Computed values

HSE run on zinc-blende AlAs (F-43m), Mo on Al's site, charge +1, 2 unpaired electrons finished: Mo self-force constant (same in all directions) = 14.2 eV/Å²
r2SCAN with a full core hole run on In-Ga-Zn oxide (amorphous, 4:2:3 metal atomic ratio), O atom (neighbours Zn at 2.00 Å (which has 4 O), In at 2.09 Å (5 O), In at 2.20 Å (5 O), In at 2.45 Å (6 O); 2.23 Å from the defect) at an O vacancy (charge +2; the missing O was bonded to 2 In, 1 Ga and 1 Zn; nearest metals Zn at 2.0 Å, In at 2.3 Å, In at 2.4 Å, Ga at 2.5 Å and Ga at 2.7 Å), convolved with a 1 eV broadening function, energies calibrated on the observed peak of ZnO (remark: such values missed their lab check; a learned potential made the glass) finished: X-ray absorption onset E_onset at the O K edge (0.25 Mb criterion) = 531.42 eV, spectral centroid E_c of the oxygen K-edge absorption in the range 528 to 548 eV = 538.11 eV, energy of the 1st of 3 peaks in the oxygen K-edge X-ray absorption spectrum = 533.3 eV, O K-edge absorption peak energy (2nd of 3 peaks) = 538.5 eV, energy of the 3rd of 3 absorption maxima at the oxygen K edge = 545.5 eV
r2SCAN+rVV10 run on Hf/1H-MoSe2 free-standing monolayer with one Se2 double vacancy, both Se atoms of a column removed (one Hf atom), at its adsorption site (remark: this method missed its lab check) finished: out-of-plane distance from the centre plane of the sheet = 1.88 Å
r2SCAN-D4//ωB97X-D3(BJ) run on gas-phase dissociative electron attachment e⁻ + InMe(AsH3) → InMe⁻ + AsH3 (remark: not checked against measurements) finished: thermochemical reaction threshold ΔE(0 K) = -0.16 eV
RPBE run on W2/Mo(110), lowest-energy structure found, unreacted with the surface (remark: the same calculation in r2SCAN+rVV10 missed its lab check) finished: binding energy per atom relative to isolated adatoms (positive = bound) = 0.23 eV, energy to remove one atom from the cluster as an isolated adatom = 0.45 eV, formation energy per metal atom (reference: bulk metal) = 1.34 eV, E_bind per atom, free-atom reference (positive = stable) = 6.31 eV
rev-vdW-DF2 with HSE06 band edges run on boron carbide (B4C) (Cm, no. 8), Sn(C), substitutional 2a site bonded to 6 B, mean bond length at the site 1.74 Å, atoms exchanged with the pure elemental phases (remark: not converged with the cell's size; not checked against measurements) finished: formation energy for E_F in the middle of the band gap = 5.98 eV, thermodynamically stable charge state at E_F = E_VBM + E_g/2 = 0.00 e
PBEsol on r2SCAN+rVV10 geometries run on substrate-free Hf0.5Zr0.5O2 film 8 cation layers thick, cut parallel to the (011) plane of the monoclinic P21/c crystal, layered Hf/Zr ordering, 2 adsorbed H2O per face, 38 Å² surface cell (remark: the same calculation in r2SCAN+rVV10 missed its lab check) finished: surface energy (mean of both faces, relative to the crystal and free H2O at 0 K) = 0.2 J/m2, mean H2O uptake energy per molecule, relative to the adsorbate-free film (negative if downhill) = -1.646 eV
harmonic transition-state theory on rev-vdW-DF2 run on dissociation of adsorbed CH3C(CH3)C(CH3)CH3 into CH3C(CH2)C(CH3)CH3* and H* on Al-terminated RuAl(100) (remark: this method missed its lab check on barriers) finished: base-10 logarithm of the forward reaction rate constant in s⁻¹ at 200 °C = 3.6, base-10 logarithm of the forward reaction rate constant in s⁻¹ at 300 °C = 5.2, base-10 logarithm of the forward reaction rate constant in s⁻¹ at 400 °C = 6.4, common logarithm of the rate constant of the back reaction in s⁻¹ per site, at 300 °C and unit coverages = 1.0, log10 of the fraction of gas-phase collisions with the surface that lead to reaction at 300 °C = -8.1
rev-vdW-DF2//r2SCAN+rVV10 run on clean silicon (001) 2×1 surface under an equibiaxial in-plane strain of −1.5%, reaction AsH3(g) → AsH2* + H* (dissociative adsorption) at the two atoms of one dimer (bare Si and bare Si), 2.29 nm² supercell (remark: r2SCAN+rVV10 missed its lab check on barriers) finished: activation energy from the adsorbed state = 0.58 eV, transition-state energy relative to the separated reactants = -0.28 eV, activation energy of the reverse reaction = 1.98 eV
ωB97M-V//r2SCAN+rVV10 run on HCl adsorbed on chlorinated α-Al2O3(0001), with 5.1 terminal Cl and 5.1 bridging OH per nm², coverage 0.73 per nm², intact (remark: not checked against measurements) finished: ΔE_ads (negative means binding) = -0.15 eV
GGA-PBEsol run on a (111) superlattice of perovskite SrTiO3 and CaTiO3, 1 and 3 cation planes in turn, stress-free, space group P21, pseudocubic axes a ≤ b ≤ c (remark: not checked against measurements) finished: a = 3.820 Å, cell parameter along the b axis = 3.832 Å, lattice constant c = 3.832 Å, volume per formula unit = 56.10 Å^3, mean octahedron–anion–octahedron bond angle = 157.1 degrees, maximum deviation of the cell angles from 90° = 0.6 degrees
RPBE-D3//r2SCAN+rVV10 run on AlMe2Cl adsorbed on bare rutile GeO2(110), coverage 0.93 × 10¹⁴ cm⁻², molecular state (remark: not checked against measurements; depends on the slab's thickness; at best metastable, as a reacted form is lower in r2SCAN+rVV10) finished: adsorption energy referenced to half a gas-phase [AlMe2Cl]2 molecule = -1.32 eV
LAK on r2SCAN geometries run on In-Ga-Zn oxide (amorphous, 3:1:1 metal atomic ratio), In atom (bonded to 6 O; 3.51 Å from the defect) at an O vacancy holding two H (charge 0; as two H on metals; the missing O was bonded to 1 In and 3 Zn; nearest metals Zn at 1.9 Å, Zn at 2.1 Å, In at 2.1 Å, Zn at 2.8 Å and Zn at 3.3 Å) (remark: such values missed their lab check, which had only other elements; a learned potential made the glass) finished: C_Q (e²qQ/h) of ¹¹⁵In = 208 MHz
rev-vdW-DF2//PBE0-D3(BJ) run on gas-phase reaction AlH(CH3)F → Al(CH3)F + H (remark: not checked against measurements) finished: molar reaction enthalpy at 298 K = 342.2 kJ mol⁻¹
r²SCAN run on In-Ga-Zn oxide (amorphous, 2:1:3 metal atomic ratio), O atom (bonded to 3 In and 1 Zn; 2.89 Å from the defect) at an O vacancy (charge +2; the missing O was bonded to 1 In, 1 Ga and 2 Zn; nearest metals Zn at 1.8 Å, In at 2.1 Å, Zn at 2.5 Å, Ga at 2.7 Å and Zn at 3.1 Å) (remark: not checked against measurements; a learned potential made the glass; includes a lasting rearrangement of the glass; without the cell's charged background, about 0.2 eV higher per unit of positive charge; with the core hole its sign may differ) finished: initial-state contribution to the O 1s binding energy shift from the average over O atoms in the defect-free film = -0.19 eV, initial-state oxygen 1s core-electron binding energy minus that of the same atom without the defect = -0.06 eV
RPBE//rev-vdW-DF2 run on Ni2Si (Pnma), (110) surface, outer planes as cut: Ni/Ni/Si/Si at depths of 0.0/0.4/0.5/0.7 Å, axes: 5.0 × 3.7 × 7.0 Å (remark: not checked against measurements) finished: E_vac − E_F = 4.6 eV; vs expt.: Ni2Si (Pnma): work function = 4.94 eV